DFT results

cubic Y<sub>2</sub>O<sub>3</sub> (110)/cubic SrTiO<sub>3</sub> (110)
functional: r²SCAN+rVV10 with HSE06 band edges
valence band offset (Y<sub>2</sub>O<sub>3</sub> relative to SrTiO<sub>3</sub>): 0.506 eV
conduction band offset (Y<sub>2</sub>O<sub>3</sub> relative to SrTiO<sub>3</sub>): 2.85 eV